{"compound": "InN", "space_group": "Pbam", "system": "temperature: 300", "method": "r2SCAN", "four-phonon contribution to the total scattering rate of heat-carrying phonons at 300 K (r2SCAN) [%]": 7, "cutoff MFP giving half of the total lattice thermal conductivity at 300 K by the BTE with the r2SCAN meta-GGA [nm]": 240.8}